the reaction CH3C(O)CHC(CH2)O* + O* → CH2C(O)CHC(CH2)O* + OH* on Mo(321) was studied in RPBE//rev-vdW-DF2, where its activation energy E_a (reference: reactants adsorbed separately) equals 1.49 eV.